DFT results

When monoclinic (P21/c) Hf0.5Zr0.5O2 with S on 3.12% of the anion sites (stress-free, one quasi-random Hf16Zr16O62S2 cell) is calculated with HSE06 hybrid DFT (remark: not checked against measurements), the min(apc, bpc, cpc) is 5.154 Å, the intermediate edge length of the pseudocubic cell is 5.249 Å and the max(apc, bpc, cpc) is 5.264 Å.
When substitutional vanadium on the indium site in rhombohedral ZnInGaO4 in R3m, #160 (ordered model, charge +2, no free-carrier scattering, 1e20 defects/cm³, averaged over directions) is calculated with PBEsol (partly with r²SCAN force constants) + T-matrix and Boltzmann transport (remark: the same calculation in r2SCAN missed its lab check on dopants that give free carriers; the defect's scattering is probably a little low; the change in the bonds probably reaches beyond the atoms calculated; the real, disordered material conducts heat much less well), the lattice thermal conductivity κL at 300 K including only the force-constant perturbation of the defect is 16.9 W/(m K).
When the gas-phase bond fission of SiH2Br yielding SiH2 + Br is calculated with CCSD(T)//ωB97X-D3(BJ) (remark: not checked against measurements), the 0 K bond dissociation energy is 2.93 eV.
We ran LAK on r²SCAN geometries on an O atom (neighbours Ga at 1.80 Å (which has 3 O), Zn at 1.98 Å (4 O), In at 2.13 Å (6 O); 2.23 Å from the defect) at an O vacancy (charge +1; the missing O was bonded to 2 In and 1 Ga; nearest metals Ga at 1.7 Å, In at 2.2 Å, In at 2.4 Å, Ga at 3.2 Å and Zn at 3.4 Å) in amorphous In-Ga-Zn oxide (In:Ga:Zn = 3:1:2) (remark: a learned potential made the glass; it may ionize in a larger cell; this form is never the stable one in HSE06) and found that its spin-up minus spin-down s-electron count in the atomic PAW sphere is 0.005 electrons and its α minus β p-electron population in the atom's PAW sphere is 0.059 electrons.
When rutile PtO2 (r2SCAN structure) is calculated with r²SCAN + spin-orbit coupling (remark: it has a gap, or nearly one, in some functional, so may be no metal; the lattice has imaginary phonons at 295 K in one or more functionals), the mean Fermi velocity vF is 2.41 ×10⁵ m/s.
We ran r2SCAN meta-GGA on P substituting for Ni at the Σ11 (113)[1-10] symmetric tilt grain boundary in fluorite NiSi2 (most stable site, one solute atom per 0.72 nm²) and found that its shortest P-Si distance from the solute is 2.29 Å, its net atomic charge of the P solute (Bader) is -1.64 e and its Voronoi cell volume of the P solute is 14.9 Å^3.
When MeOH adsorbed on TiN(111), with a full layer of O in the places of the next N (coverage 1.08 per nm², intact) is calculated with rev-vdW-DF2 (remark: an idealized termination), the d_min(O_ads-Ti_surf) is 2.25 Å.
We ran r²SCAN with HSE06 band edges on an interstitial tungsten atom in alpha-AlF3 in R-3c, #167 (with the pure elements as reservoirs) (remark: a lower state may be missing; an unsure finite-size correction; not checked against measurements) and found that its ΔHf (EF = E_VBM + Eg/2) is 7.44 eV and its equilibrium charge state for a mid-gap Fermi level is 2 e.
When the initial uptake of SiHCl3 with no inhibitor on bare (100) face of silicon (asymmetric dimers, p(2×2) periodicity) versus noncrystalline SiO2 carrying 4.1 OH groups per square nanometre (precursor at 10 Pa) is calculated with transition-state theory on rev-vdW-DF2//r²SCAN+rVV10 (no better than guessing on published processes) (remark: this method missed its lab check on sticking probabilities; first steps on ideal surfaces, not a film's selectivity; one patch of a glass that a learned potential made; the slab has a lower form; this approach missed its lab check on selectivity), the base-10 logarithm of the relative uptake rate on bare silicon versus SiO2 at 400 °C is 4.9, the base-10 logarithm of the relative uptake rate on bare silicon versus SiO2 at 500 °C is 4.4 and the base-10 logarithm of the relative uptake rate on bare silicon versus SiO2 at 600 °C is 3.5.
When a C atom (in C3H7Cl2Si; bonded to 2 H and 2 C) of reacted Si(nPr)Cl3 (split into C3H7Cl2Si (on Hf and O) and Cl (on Hf)) on hydroxylated m-HfO2(-111) with terminal and bridging OH coverages of 2.3 and 2.3 nm⁻² (coverage 0.76 per nm²) is calculated with r²SCAN on r²SCAN+rVV10 geometries (remark: other products may be lower), the ground-state Bader charge of C is 0.06 e, the Bader charge of C with the core hole (hole charge included) is -1.06 e and the core-hole-induced increase in the adsorbate's Bader electron count (overestimates CT) is 0.12.
We ran r²SCAN+rVV10 on the etch step (*Si)SiF3 + HCl(g) → *SiH + SiClF3(g) (HCl breaking the last Si-Si back bond; once the site has reacted with 2 HF) on Si(111) capped by a monolayer of H, one on each topmost Si (1.15 nm² cell) (remark: not checked against measurements) and found that its adsorption energy before reaction (negative if bound) is -0.19 eV and its overall reaction energy at the most favorable site found, separated reactants to separated products is -1.17 eV.
When antipolar orthorhombic (Pbca) Hf0.5Zr0.5O2 with Y on 12.5% of the cation sites, Ge on 6.25% of the cation sites and compensating vacancies on 3.12% of the O sites (stress-free, one quasi-random Hf13Zr13Y4Ge2O62 cell) is calculated with r²SCAN+rVV10, the effective coordination number of yttrium is 6.8, the mean bond distance of Y to its bonded neighbours is 2.276 Å, the effective coordination number of hafnium is 6.6, the mean bond distance of Hf to its bonded neighbours is 2.128 Å, the effective coordination number of zirconium is 6.3 and the mean bond distance of Zr to its bonded neighbours is 2.133 Å.
When Rh(cod)Cp adsorbed on Rh(111) (cod: 1,5-cyclooctadiene) is calculated with RPBE//rev-vdW-DF2 (remark: the same calculation in rev-vdW-DF2 missed its lab check), the formation energy (against Rh(cod)Cp(g)) is 0.18 eV and the formation energy, ΔE_form, using solid Rh, CH4 gas and H2 gas as references is 16.02 eV.
When the Si adatom on Nb/Si-terminated C40 NbSi2(11-20) (ideal cut, lowest-energy termination) is calculated with DFT (PBEsol) (remark: the same calculation in r2SCAN missed its lab check on pure metals' adatoms; this ideal face wouldn't be stable in equilibrium), the migration barrier parallel to [001] is 1.53 eV and the barrier height for migration crosswise to [001] is 1.28 eV.
We ran LDA on PBEsol geometries on randomly located hydrogen interstitial defects (H_i) in cubic Al3Sc in Pm-3m, #221 (12.0 per 100 lattice sites, begun on the site that a DFT search chose) (remark: the interstitials may not be on their most stable site) and found that its Fermi-level DOS per atom is 0.32 states/(eV atom).
When interstitial O in amorphous In-Ga-Zn oxide (In:Ga:Zn = 4:2:3) (at a site where it rests at charge 0 as a peroxide ion, with O bonded to In at 2.12 Å, In at 2.20 Å, In at 2.55 Å, and O bonded to Zn at 1.94 Å, In at 2.18 Å, Ga at 2.23 Å, Fermi level at the conduction band minimum, against ½O2) is calculated with DD-PBE0 (remark: a learned potential made the glass; not checked against measurements, and a related check on crystals missed; a single hole may be bound too weakly; one site in one model; includes a lasting rearrangement of the glass), the E_f (q = -1) is 0.11 eV.
We ran r2SCAN meta-GGA on orthorhombic Hf3Cu4Si4 in Immm, #71 (axes a < b < c) and found that its lattice parameter a is 3.894 Å, its b-axis length is 6.333 Å and its c lattice constant is 12.938 Å.
We ran ωB97X-D3(BJ) on gaseous Al(acac)I2 (acac: acetylacetonate) and found that its μ_tot is 7.44 D.
When an ordered monolayer of the thiol C6H5F9S (R-SH → RS* + H*, R = 1H,1H,2H,2H-perfluorohexyl, H* on a surface anion) on clean α-Al2O3(0001) surface is calculated with rev-vdW-DF2 (remark: not checked against measurements; a small difference, which magnifies errors), the reaction energy ΔEr per molecule inserted into the monolayer (from 2.04 to 2.56 molecules/nm², negative if downhill) is -1.8 eV and the reaction energy ΔEr per molecule inserted into the monolayer (from 2.56 to 3.41 molecules/nm², negative if downhill) is -1.2 eV.
When an In atom (bonded to 5 O; 2.81 Å from the defect) at interstitial H (charge -1; as a hydroxyl; nearest metals In at 2.5 Å, In at 2.6 Å, In at 2.8 Å, In at 2.8 Å and Zn at 3.4 Å) in amorphous indium gallium zinc oxide with an atomic ratio of In:Ga:Zn = 10:1:1 is calculated with r2SCAN meta-GGA (remark: such values missed their lab check, which had only other elements; a learned potential made the glass; it may ionize in a larger cell; metals trap two of the electrons, and in HSE06 such forms are almost never as stable as charge +1), the ¹¹⁵In nuclear quadrupole coupling constant (C_Q) is -343 MHz and the quadrupolar asymmetry is 0.63.
When an O atom (in Cl2HOSi; bonded to H and Si; accepting an H bond from O, donating an H bond to O) of the adsorbed product of the step O-SiCl3* + H2O → O-SiCl2(OH)* + HCl (earlier: SiCl4 binds at O-H and loses Cl as HCl) on α-cristobalite SiO2(101) with 4.9 single silanols per nm² (coverage 0.61 per nm²) is calculated with HSE06 ΔSCF on r²SCAN+rVV10 geometries (remark: not checked against measurements; the product may have lower forms), the XPS chemical shift of O 1s vs. O bonded to 2 H in H2O(g) is -1.37 eV.
When few-layer MoS2 (N = 3) with AbA CaC AcA stacking order (sites lettered from the bottom, anions in capitals) is calculated with rev-vdW-DF2 with spin-orbit coupling (remark: not checked against measurements), the VBM at Γ relative to the vacuum level above is -5.584 eV, the contribution of layer 1 from the bottom to the valence band maximum is 28 %, the contribution of layer 2 from the bottom to the valence band maximum is 57 %, the contribution of layer 3 from the bottom to the valence band maximum is 16 %, the EC − E_vac,top at 0.53 of the Γ→K path is -4.538 eV and the projected weight of the lowest-energy conduction band state on layer 1 from the bottom is 18 %.
When trigonal CoBr2 in P-3m1, #164 is calculated with rev-vdW-DF2 (remark: not checked against measurements; open d shells are described poorly without a U), the harmonic-phonon reaction enthalpy for formation from solid Co and Br2 gas (298 K, 1 bar) is -0.480 eV/atom.
We ran PBEsol ΔSCF on r²SCAN+rVV10 geometries on a Si atom (in C3H9Si; bonded to 3 C, and to Ir of the surface) of reacted SiHMe3 (split into C3H9Si (on Ir) and H (on Ir)) on bare Ir(111) (coverage 0.98 per nm²) (remark: its lab check passed, but had no case like this; other products may be lower) and found that its Si 2p3/2 binding energy (referenced to the Fermi level, calibrated to one measured line) is 99.04 eV.
We ran RPBE//rev-vdW-DF2 on the reaction Si(CH3)3(N(CH3)2)* → Si(CH3)3* + N(CH3)2* on W(110) (remark: only an estimate, as no saddle converged) and found that its transition-state energy relative to the gas-phase reactant is 1.49 eV.
When a 3-atom Cu cluster on β-Si3N4(0001) with 6.0 Si-H and 6.0 NH per nm² (unreacted with the surface) is calculated with r²SCAN+rVV10 (remark: this method missed its lab check; rests on an intact structure that is metastable against reacting with the surface; the flat form may be barely stable, or a saddle), the energy of the heaped or upright form less the flat-lying form is -0.23 eV.
When the reaction Ru(cod)(CO)3(g) + 10 H2(g) → Ru(s) + 3 CO(g) + 8 CH4(g) (cod: 1,5-cyclooctadiene) is calculated with CCSD(T) with measured sublimation enthalpies, the reaction enthalpy at 298 K is -5.80 eV.
When a zero-bias junction of w-Al0.67Sc0.33N(0001) with Al-terminated RuAl(001) on both sides (8 cation planes thick, ordered alloy with zigzag chains of the rarer cation, CsCl-type RuAl strained to fit the film, abrupt single-domain model) is calculated with TASK on r²SCAN+rVV10 geometries (remark: the same calculation in r2SCAN+rVV10 missed its lab check; the electrode is strained by up to 5.5%; includes any change in the interface's bonding), the ΔΦB for electrons (P away from electrode − P toward electrode) is -0.05 eV.
We ran r²SCAN+rVV10//rev-vdW-DF2 on the reaction RhCp(CO)* → Rh(CO)* + (Cp)* on Si-terminated MnP-type RhSi(011) (axes b < a < c) (remark: this method puts whole depositions too far uphill) and found that its reaction energy with each species adsorbed separately is 0.39 eV.
We ran ωB97X-D3(BJ) on gaseous TiH⁻ (triplet, anion of: titanium monohydride) and found that its zero-point vibrational energy (ZPVE) is 0.081 eV and its ω_harm is 1304 cm-1.
We ran r2SCAN meta-GGA on an extra Mo atom in organosilicate glass (SiCOH) with CH2 as a quarter of its bridges (charge 0, mean over cells' lowest sites) (remark: not checked against measurements; the glass is a bond-switching model) and found that its dissolution energy relative to bulk Mo is 4.67 eV and its formation energy with μ_Mo set to the energy of an isolated Mo atom is -0.95 eV.
We ran harmonic transition-state theory on r²SCAN+rVV10//rev-vdW-DF2 on the transfer of one bromine atom from adsorbed Mo(NH3)Br to the Mo/N-terminated β-Mo2N(001) surface to leave adsorbed Mo(NH3) (remark: the same calculation in rev-vdW-DF2 missed its lab check on barriers) and found that its log10 kf(200 °C) in s⁻¹ is 10.7, its log10 kf(300 °C) in s⁻¹ is 11.1, its log10 kf(400 °C) in s⁻¹ is 11.3 and its lg(k_rev/s⁻¹) at 300 °C, site-normalised, unit coverages is 11.6.